DFT results

compound  symmetry  functional  result
Tl2WO4  P-3m1  DFT-r2SCAN  mean atomic volume 20 Å³/atom
cubic perovskite RuBaO₃  -  DFT-r2SCAN  formation energy -2.0 eV/atom